Calculated properties

We ran DFT (r2SCAN) on Co substituting for Si at the coincidence interface of tetragonal MoSi2(110) with Ti-terminated TiN(111) (one solute atom per 0.71 nm², matched at 4:9 surface cells, rotated by 0.1°, TiN strained by 0.9% and 0.6%) (remark: not checked against measurements; an idealized interface, with no sites tried inside the TiN; the conductor would break within itself first) and found that its free-surface segregation energy from a substitutional site in bulk MoSi2 (negative if bound) (solute on the TiN fracture surface) is -0.21 eV.